Calculated properties

Task: estimate the HSE06+BSE result for TeO2 [Fdd2] (remark: doubtful: the k-points may have missed a band edge, or a crossing of bands).
Answer: EB of the lowest-lying direct exciton 0.648 eV

Q: What does HSE06+BSE give for tetragonal double perovskite WCdSr2O6 (at 6 GPa)?
A: The EB of the lowest-lying direct exciton is 0.886 eV, the excitation energy of the lowest-lying bright excitonic state is 4.058 eV and the n(589 nm) with excitonic effects is 2.222.